First-principles data

- Ca₂GaSn₂ (space group C2/m, no. 12): r²SCAN Sn 5p electron count per atom (filled states) 3.3, mean energy of the filled tin 5p states measured from the Fermi level -2.50 eV
- Li₂EuSiO₄ (space group I-42m, no. 121): r²SCAN Eu 5d electron count per atom (filled states) 0.9, occupied Eu 5d band centre relative to the VBM -6.83 eV, Eu 4f electron count per atom (filled states) 7.0, occupied Eu 4f band centre relative to the VBM -0.07 eV, Si 3p electron count per atom (filled states) 0.9, occupied Si 3p band centre relative to the VBM -8.10 eV
- Ag₃In₃Ga₈ (space group Immm, no. 71): r²SCAN Ga 4s electron count per atom (filled states) 1.2, mean energy of the filled gallium 4s states measured from the Fermi level -6.12 eV, Ga 4p electron count per atom (filled states) 2.1, mean energy of the filled gallium 4p states measured from the Fermi level -3.75 eV
- Ti₂Rh₃Ga (space group P-3m1, no. 164): r²SCAN Ti 3d electron count per atom (filled states) 2.7, mean energy of the filled titanium 3d states measured from the Fermi level -2.91 eV, Rh 4d electron count per atom (filled states) 8.3, mean energy of the filled rhodium 4d states measured from the Fermi level -3.52 eV, Ga 4s electron count per atom (filled states) 1.2, mean energy of the filled gallium 4s states measured from the Fermi level -7.94 eV